Compound  Symmetry  Theory  Magnetic moment [μ_B/atom]
MoHfTe$_{2}$S$_{2}$  P3m1  PBEsol  0.00
LuCsSiS$_{4}$  P2$_{1}$2$_{1}$2$_{1}$  HSEsol  0.00